Q: What does HSE06 on r2SCAN geometries give for an O atom (bonded to 2 In and 1 Zn; 3.81 Å from the defect) at an O vacancy (charge 0; the missing O was bonded to 2 In, 1 Ga and 1 Zn; nearest metals Ga at 2.0 Å, Zn at 2.5 Å, In at 2.6 Å, In at 2.9 Å and Zn at 3.3 Å) in a-InGaZnO4 at a low density of 4.75 g/cm³ (remark: such values missed their lab check; a learned potential made the glass)?
A: The quadrupole coupling C_Q of ¹⁷O is 5.16 MHz.